Calculated properties

r2SCAN predicts that tetragonal Ti$_{5}$InBi$_{2}$ (I4/mcm, No. 140) has a smallest indium–indium separation d$_{min}$ of 2.71 Å, a smallest titanium–titanium separation d$_{min}$ of 2.71 Å and a Ti–Bi nearest-neighbor distance of 2.83 Å. HSE06 gives CsK2Br3 (P-3m1) a calculated energy gap of 5.55 eV. r²SCAN+U predicts that nickelblödite (Na$_{2}$Ni(SO$_{4}$)$_{2}$·4H$_{2}$O) has an O 2p electron count per atom (filled states) of 5.0 and a centre of gravity of the occupied O 2p states with respect to the top of the valence band of -3.23 eV. r2SCAN predicts that trigonal BaThV$_{2}$O$_{8}$ (P$\bar{3}$m1, No. 164) has an enthalpy of formation of -3.15 eV per atom. r²SCAN+U predicts that Mg2TaMoO6 (R3) has a bulk modulus of 183 GPa. r²SCAN+U+rVV10 gives Mg3VBr8 (R-3m) a maximum integrated spin magnetization within an atomic sphere of 2.59 μB. r2SCAN gives La6Co2In (C2/m) an In 5s electron count per atom (filled states) of 1.3, an occupied In 5s band centre relative to E$_{F}$ of -5.18 eV, an In 5p electron count per atom (filled states) of 2.2 and an occupied In 5p band centre relative to E$_{F}$ of -1.12 eV. r²SCAN with spin–orbit coupling predicts that monoclinic V$_{2}$CrPd$_{8}$ (C2/m, No. 12) has an anisotropy constant K of 0.57 MJ/m³ and a MAE of 0.19 meV per magnetic atom. r²SCAN+rVV10 predicts that rhombohedral La$_{8}$GeAs$_{3}$Te$_{4}$ (R$\bar{3}$m, No. 166) has a reflectance at a wavelength of 450 nm of 31 %, a reflectance at a wavelength of 550 nm of 29 %, a reflectance at a wavelength of 633 nm of 23 % and a reflectance at a wavelength of 650 nm of 24 %. r²SCAN+rVV10 gives orthorhombic RbPbBi (Imm2, No. 44) a Rb 4p electron count per atom (filled states) of 6.0, an occupied Rb 4p band centre relative to E$_{F}$ of -12.42 eV, a Pb 6s electron count per atom (filled states) of 1.8, an occupied Pb 6s band centre relative to E$_{F}$ of -8.20 eV, a Pb 6p electron count per atom (filled states) of 2.5 and an occupied Pb 6p band centre relative to E$_{F}$ of -2.19 eV. r²SCAN shifted to the HSE06 gap predicts that Al(SO4)(OH) (C2/c) has a refractive index for 589 nm light polarised at an angle of 9° to the a-axis of 1.61, a refractive index n for 589 nm light polarised almost normal to the a–b plane of 1.61 and a refractive index along the b axis at 589 nm of 1.64. r²SCAN+rVV10 predicts that Nb2WS6 (C2/m) has a ρ × λ (worst axis) of 117 ×10⁻¹⁶ Ω m². r²SCAN+rVV10 gives triclinic C$_{20}$H$_{10}$La$_{2}$O$_{18}$ (P$\bar{1}$, No. 2) an EFG V$_{zz}$ (La) of 7.74 ×10²¹ V/m², a η$_{Q}$(La) of 0.31, a magnitude of e²qQ/h at the La site of 38.6 MHz and a frequency of the uppermost La NQR line of 8.18 MHz. r2SCAN predicts that tetragonal Hf$_{4}$Mn (I4/m, No. 87) has a mean imaginary part of the interband dielectric function from 800 to 2500 nm of 38. r2SCAN predicts that hexagonal La$_{2}$Rh$_{9}$B$_{6}$ (P6/mmm, No. 191) has an average QTAIM atomic volume of La of 20.3 Å^3, an average QTAIM atomic volume of Rh of 16.6 Å^3 and an average QTAIM atomic volume of B of 7.6 Å^3. r2SCAN gives orthorhombic SrSc$_{4}$O$_{6}$ (Cmcm, No. 63) an imaginary part of the dielectric constant due to interband transitions at 0.5 eV of 17, an imaginary part of the dielectric constant due to interband transitions at 0.75 eV of 7.4, an imaginary part of the dielectric constant due to interband transitions at 1 eV of 8.4, an imaginary part of the dielectric constant due to interband transitions at 1.25 eV of 7.2, an imaginary part of the dielectric constant due to interband transitions at 1.5 eV of 5.5 and an imaginary part of the dielectric constant due to interband transitions at 2 eV of 2.4. r²SCAN+rVV10 gives C10H6Br2O2S3 (P-1) a C–H nearest-neighbor distance of 1.08 Å, a smallest carbon–carbon separation d$_{min}$ of 1.37 Å, an O–S nearest-neighbor distance of 1.45 Å, a C–S nearest-neighbor distance of 1.72 Å and a C–Br nearest-neighbor distance of 1.87 Å. r2SCAN gives orthorhombic TiMnCoPt (Pmmm, No. 47) a total magnetic moment per atom of 1.03 μ_B/atom. r2SCAN predicts that orthorhombic TiNiB (Cmcm, No. 63) has a volume-normalised absorption cross-section of a small spherical particle in water over 400–700 nm of 11 μm²/μm³ and a volume-normalised absorption cross-section of a small spherical particle in water over 700–1350 nm of 5.0 μm²/μm³. r²SCAN+rVV10 shifted to the HSE06 gap gives C10H4N2S4 (P21/c) a refractive index in the long-wavelength limit of 2.05, a high-frequency dielectric constant ε$_{∞}$ of 4.19, a n(589 nm) of 2.20, a Δn (long-wavelength limit) of 0.512, a birefringence at a wavelength of 589 nm of 0.670 and an Abbe value of 6.3. r²SCAN+rVV10 predicts that monoclinic Cs$_{3}$NaU$_{2}$Se$_{6}$ (C2/m, No. 12) has an orbital-resolved DOS at E$_{F}$ for U 6d (eV⁻¹ per U atom) of 0.055, an orbital-resolved DOS at E$_{F}$ for U 5f (eV⁻¹ per U atom) of 0.85 and an orbital-resolved DOS at E$_{F}$ for Se 4p (eV⁻¹ per Se atom) of 0.040. r2SCAN predicts that tetragonal CrZn$_{8}$ (I4/mmm, No. 139) has a bare intraband plasma frequency ħω_p of 6.96 eV, a smallest eigenvalue of the unscreened plasma frequency tensor of 6.51 eV, a lowest plasmon energy of 13.05 eV, a LSPR quality factor −ε′/ε″ (λ = 633 nm) of 0.69, a solar absorptance of an opaque sample of 26 % and a VLT (10 nm film) of 16 %. r²SCAN+U+rVV10 predicts that K3Na3MnI8 (R-3m) has a K 3p electron count per atom (filled states) of 6.0, a centre of gravity of the occupied K 3p states with respect to the top of the valence band of -12.79 eV, a Mn 3d electron count per atom (filled states) of 5.2, a centre of gravity of the occupied Mn 3d states with respect to the top of the valence band of -3.59 eV, an I 5p electron count per atom (filled states) of 5.7 and a centre of gravity of the occupied I 5p states with respect to the top of the valence band of -1.21 eV. r2SCAN predicts that tetragonal ScRh$_{2}$Si (I4/mmm, No. 139) has a Rh–Si nearest-neighbor distance of 2.66 Å and a Sc–Rh nearest-neighbor distance of 2.66 Å. r²SCAN+rVV10 predicts that triclinic KAuI$_{6}$ (P$\bar{1}$, No. 2) has an electron band mass of 0.78 mₑ. r2SCAN gives tetragonal Y$_{2}$Au$_{3}$Al$_{4}$Ge (P$\bar{4}$m2, No. 115) an orbital-resolved DOS at E$_{F}$ for Y 4d (eV⁻¹ per Y atom) of 0.64, an orbital-resolved DOS at E$_{F}$ for Au 5d (eV⁻¹ per Au atom) of 0.072, an orbital-resolved DOS at E$_{F}$ for Al 3p (eV⁻¹ per Al atom) of 0.25, an orbital-resolved DOS at E$_{F}$ for Ge 4s (eV⁻¹ per Ge atom) of 0.083 and an orbital-resolved DOS at E$_{F}$ for Ge 4p (eV⁻¹ per Ge atom) of 0.20. r2SCAN gives the 193Ir Mössbauer spectrum of MgIrNbO6 (P42nm) an isomer shift (IS) at the Ir site relative to Ir metal of -0.17 mm/s. r2SCAN gives HfRhZn2 (Pmmn) a real permittivity ε′ at 633 nm of 5.1 and an absorptive part ε$_{2}$ of the complex permittivity for 633 nm light of 22. r2SCAN predicts that tetragonal Y$_{5}$Al$_{2}$Sb (I4/mcm, No. 140) has a frequency of the uppermost Sb NQR line of 5.62 MHz. r²SCAN+U gives monoclinic Ba$_{2}$CuAlF$_{9}$ (P2$_{1}$, No. 4) an E above hull of 16 meV per atom and a density ρ of 4.90 g/cm³. HSE06 predicts that triclinic KSnS$_{3}$ (P$\bar{1}$, No. 2) has a calculated energy gap of 2.30 eV. r2SCAN gives tetragonal MgBeSi$_{2}$As$_{4}$ (I$\bar{4}$, No. 82) a magnitude of e²qQ/h at the Be site of 0.143 MHz, a frequency of the uppermost Be NQR line of 0.072 MHz, an EFG V$_{zz}$ (As) of -19.8 ×10²¹ V/m², a η$_{Q}$(As) of 0.69, a magnitude of e²qQ/h at the As site of 149 MHz and a frequency of the uppermost As NQR line of 80.1 MHz.